r2SCAN+D3(BJ) predicts that ZnPtO3 (space group R3c) has a m_e* of 1.05 m0.
DFT-LDA predicts that LuCuSi (space group #186) (+1% biaxial strain in the (0001) plane) has a mean density of states in a window of roughly ±0.2 eV centred on E_F of 0.167 states/eV per atom, an energy difference ΔE with respect to the unstrained lattice of 2.242 meV per atom and a mean biaxial stress (tension positive) of 2.397 GPa.